First-principles data

[TASK] Pb2Sn2Se3Te (space group Amm2, orthorhombic): mean electron effective mass = 0.24 electron masses
[r²SCAN+D3(BJ)] TiSn4S8Se2 (space group C2/m): mean electron effective mass = 1.14 electron masses
[r²SCAN+rVV10] Pt2SSe2Te (space group P21, monoclinic), sheet, number of layers: 1 (remark: doubtful): mean electron effective mass = 0.65 electron masses
[MS-B86bl] Cs2BaCd2S4 (space group C2/m, monoclinic): mean electron effective mass = 0.34 electron masses
[HSE06] Cs2TlH3F6 (space group C2/m) (remark: doubtful): mean electron effective mass = 1.94 electron masses
[EV93] Pb3CdSeTe3 (space group Amm2, orthorhombic): mean electron effective mass = 0.22 electron masses
[r²SCAN] Zn12Si5GeO24 (space group P1): mean electron effective mass = 0.37 electron masses
[vdW-DF] Ta3VO10 (space group P1) (remark: doubtful): mean electron effective mass = 4.49 electron masses
[r²SCAN] HfTeSe4 (space group C2/m, monoclinic), sheet, 3L (remark: doubtful): mean electron effective mass = 0.15 electron masses
[r²SCAN] BaScCuSe3 (space group P21/m, monoclinic): mean electron effective mass = 0.55 electron masses
[HSE06+D3] Zn4TeSe3 (space group R-3m, rhombohedral): mean electron effective mass = 0.23 electron masses
[vdW-DF-cx] K2AuI5 (space group C2/m, monoclinic): mean electron effective mass = 0.13 electron masses
[vdW-DF2] Sn2PtSe6 (space group P-31m, trigonal): mean electron effective mass = 0.11 electron masses
[HSE06] SnZnHg2S4 (space group P-42m): mean electron effective mass = 0.40 electron masses
[r²SCAN+D3(BJ)] beta-InSe: mean electron effective mass = 0.12 electron masses [experimental value: InSe (phase not stated): electron mass 0.143 m_e]
[HSEsol] Ag3BrI2 (space group Imm2, orthorhombic): mean electron effective mass = 0.22 electron masses